Simulation summary

compound; space group; functional; result
MnSiN₂ (manganese silicon nitride); Pna2₁, #33; r²SCAN; "d_33,max 3.2 pC/N; maximum longitudinal piezoelectric constant e_33 0.69 C m⁻²; largest thin-film transverse piezoelectric coefficient e31,f 0.80 C m⁻²; hydrostatic piezoelectric charge coefficient 0.7 pC/N; minimum principal strain per unit electric field along the polar axis -2.5 pC/N; largest shear piezoelectric strain constant 4.9 pC/N"
Ca₄Al₃CrSiBO₁₄; P1, #1; r²SCAN+U; "d_33,max 8.2 pC/N; maximum longitudinal piezoelectric constant e_33 0.71 C m⁻²; largest thin-film transverse piezoelectric coefficient e31,f 0.70 C m⁻²; hydrostatic piezoelectric charge coefficient 2.7 pC/N; largest shear piezoelectric strain constant 16.0 pC/N"